α-gallium oxide, zirconium replacing gallium, charge +1, no free-carrier scattering, 1e20 defects/cm³ / HSE06 (partly with r²SCAN force constants) + T-matrix and Boltzmann transport (remark: the same calculation in r2SCAN missed its lab check on dopants that give free carriers) / avg. phonon-defect scattering rate (ΔM only, f = 1.5 THz): 0.026 ns⁻¹ / avg. phonon-defect scattering rate (ΔM only, f = 2 THz): 0.10 ns⁻¹ / avg. phonon-defect scattering rate (ΔM only, f = 3 THz): 0.95 ns⁻¹ / avg. phonon-defect scattering rate (ΔM only, f = 4 THz): 6.6 ns⁻¹ / avg. phonon-defect scattering rate (ΔM only, f = 6 THz): 6.8 ns⁻¹ / avg. phonon-defect scattering rate (ΔM only, f = 8 THz): 7.7 ns⁻¹
C (Fd-3m), Cu on C's site, charge -1, 2 unpaired electrons, no free-carrier scattering, 1e20 defects/cm³ / PBEsol (partly with r²SCAN force constants) + T-matrix and Boltzmann transport (remark: the same calculation in r2SCAN missed its lab check on dopants that give free carriers; leaves out scattering by the defect's spin or reorientation; rough, as its spin state depends on the k-points) / avg. phonon-defect scattering rate (ΔM only, f = 4 THz): 1.1 ns⁻¹ / avg. phonon-defect scattering rate (ΔM only, f = 6 THz): 9.0 ns⁻¹ / avg. phonon-defect scattering rate (ΔM only, f = 8 THz): 71 ns⁻¹ / avg. phonon-defect scattering rate (ΔM only, f = 12 THz): 270 ns⁻¹ / avg. phonon-defect scattering rate (ΔM only, f = 16 THz): 77 ns⁻¹ / avg. phonon-defect scattering rate (ΔM only, f = 24 THz): 77 ns⁻¹
periclase (magnesium oxide), cobalt replacing magnesium, charge +1, no free-carrier scattering, 1e20 defects/cm³ / r²SCAN + T-matrix and Boltzmann transport (remark: this method missed its lab check on dopants that give free carriers) / avg. phonon-defect scattering rate (ΔM only, f = 2 THz): 0.22 ns⁻¹ / avg. phonon-defect scattering rate (ΔM only, f = 3 THz): 1.5 ns⁻¹ / avg. phonon-defect scattering rate (ΔM only, f = 4 THz): 8.0 ns⁻¹ / avg. phonon-defect scattering rate (ΔM only, f = 6 THz): 150 ns⁻¹ / avg. phonon-defect scattering rate (ΔM only, f = 8 THz): 41 ns⁻¹ / avg. phonon-defect scattering rate (ΔM only, f = 12 THz): 18 ns⁻¹
4H-silicon carbide (P6₃mc), bromine replacing carbon, 4H polytype, hexagonal (h) C site, charge +3, no free-carrier scattering, 1e20 defects/cm³ / PBEsol (partly with r²SCAN force constants) + T-matrix and Boltzmann transport (remark: the same calculation in r2SCAN missed its lab check on dopants that give free carriers; from a small supercell, whose images affect the defect strongly) / avg. phonon-defect scattering rate (ΔM only, f = 2 THz): 0.57 ns⁻¹ / avg. phonon-defect scattering rate (ΔM only, f = 3 THz): 3.9 ns⁻¹ / avg. phonon-defect scattering rate (ΔM only, f = 4 THz): 20 ns⁻¹ / avg. phonon-defect scattering rate (ΔM only, f = 6 THz): 270 ns⁻¹ / avg. phonon-defect scattering rate (ΔM only, f = 8 THz): 84 ns⁻¹ / avg. phonon-defect scattering rate (ΔM only, f = 12 THz): 70 ns⁻¹
w-aluminum nitride, indium replacing aluminum, neutral, 1e20 defects/cm³ / r²SCAN + T-matrix and Boltzmann transport (remark: this method missed its lab check) / avg. phonon-defect scattering rate (ΔM only, f = 2 THz): 1.7 ns⁻¹ / avg. phonon-defect scattering rate (ΔM only, f = 3 THz): 15 ns⁻¹ / avg. phonon-defect scattering rate (ΔM only, f = 4 THz): 130 ns⁻¹ / avg. phonon-defect scattering rate (ΔM only, f = 6 THz): 150 ns⁻¹ / avg. phonon-defect scattering rate (ΔM only, f = 8 THz): 59 ns⁻¹ / avg. phonon-defect scattering rate (ΔM only, f = 12 THz): 68 ns⁻¹
zinc-blende indium phosphide (F-43m), chlorine replacing phosphorus, charge +2, no free-carrier scattering, 1e20 defects/cm³ / r²SCAN + T-matrix and Boltzmann transport (remark: this method missed its lab check on dopants that give free carriers) / avg. phonon-defect scattering rate (ΔM only, f = 0.5 THz): 7.7e-05 ns⁻¹ / avg. phonon-defect scattering rate (ΔM only, f = 1 THz): 0.0016 ns⁻¹ / avg. phonon-defect scattering rate (ΔM only, f = 1.5 THz): 0.015 ns⁻¹ / avg. phonon-defect scattering rate (ΔM only, f = 2 THz): 0.069 ns⁻¹ / avg. phonon-defect scattering rate (ΔM only, f = 3 THz): 0.041 ns⁻¹
zincite (zinc oxide), hafnium replacing zinc, charge +2, no free-carrier scattering, 1e20 defects/cm³ / PBEsol (partly with r²SCAN force constants) + T-matrix and Boltzmann transport (remark: the same calculation in r2SCAN missed its lab check on dopants that give free carriers; the change in the bonds probably reaches beyond the atoms calculated; the longest shear waves are probably too slow) / avg. phonon-defect scattering rate (ΔM only, f = 0.5 THz): 0.041 ns⁻¹ / avg. phonon-defect scattering rate (ΔM only, f = 1 THz): 0.82 ns⁻¹
alpha-alumina (R-3c), lanthanum replacing aluminum, neutral, La relaxed off the site, 1e20 defects/cm³ / r²SCAN + T-matrix and Boltzmann transport (remark: this method missed its lab check) / avg. phonon-defect scattering rate (ΔM only, f = 2 THz): 1.8 ns⁻¹ / avg. phonon-defect scattering rate (ΔM only, f = 3 THz): 18 ns⁻¹ / avg. phonon-defect scattering rate (ΔM only, f = 4 THz): 220 ns⁻¹ / avg. phonon-defect scattering rate (ΔM only, f = 6 THz): 120 ns⁻¹ / avg. phonon-defect scattering rate (ΔM only, f = 8 THz): 75 ns⁻¹ / avg. phonon-defect scattering rate (ΔM only, f = 12 THz): 43 ns⁻¹
ZnInGaO₄ (indium gallium zinc oxide) (R3m), germanium replacing indium, ordered model, charge +1, no free-carrier scattering, 1e20 defects/cm³ / HSE06 (partly with r²SCAN force constants) + T-matrix and Boltzmann transport (remark: the same calculation in r2SCAN missed its lab check on dopants that give free carriers; the real, disordered material conducts heat much less well) / avg. phonon-defect scattering rate (ΔM only, f = 0.5 THz): 0.0019 ns⁻¹ / avg. phonon-defect scattering rate (ΔM only, f = 1 THz): 0.030 ns⁻¹ / avg. phonon-defect scattering rate (ΔM only, f = 1.5 THz): 0.16 ns⁻¹ / avg. phonon-defect scattering rate (ΔM only, f = 2 THz): 0.45 ns⁻¹ / avg. phonon-defect scattering rate (ΔM only, f = 3 THz): 10 ns⁻¹ / avg. phonon-defect scattering rate (ΔM only, f = 4 THz): 8.8 ns⁻¹